Computed values

According to r²SCAN+rVV10, a small electron polaron in anti-CdCl2-type cesium oxide (remark: no self-trapped carrier was found) has a stabilisation energy of the self-trapped state of 0.00 eV.
According to r2SCAN meta-GGA, the (110) surface of CaB4O7 in Pmn21 (ending in BO over 2 O) has a calculated E$_g$,surf of 6.25 eV.
According to HSE06 hybrid DFT, the (110) surface of CuZnF$_4$ in C2/c, no. 15 (F termination above half a layer of Cu and F, from the bulk band edges) has an electron affinity χ of 4.0 eV.
According to r2SCAN meta-GGA, a disordered solid solution of Ni$_3$Ge$_{0.25}$Ga$_{0.75}$ in Pm$\bar{3}$m, no. 221 has an alloy formation energy relative to the end members of -0.1 meV atom⁻¹, a regular solution parameter Ω of -0.003 eV per shared site, a net spin magnetic moment per atom of 0.21 μB per atom, a crystallographic density D$_x$ of 9.24 g/cm3 and an excess volume over the linear Vegard interpolation between end members of 0.1 %.